non-crystalline InGaZnO4, O atom (neighbours Ga at 1.80 Å (which has 4 O), Zn at 1.92 Å (4 O), Zn at 1.98 Å (5 O)), melt-quench model no. 8, without defects, 1 eV smearing, energy calibration from the experimental ZnO peak position
functional: LAK with a full core hole on r2SCAN geometries
remark: not checked against measurements; a learned potential made the glass
peak cross-section of the O K-edge absorption (1st of 2 peaks): 0.81 Mb
peak cross-section of the O K-edge absorption (2nd of 2 peaks): 0.55 Mb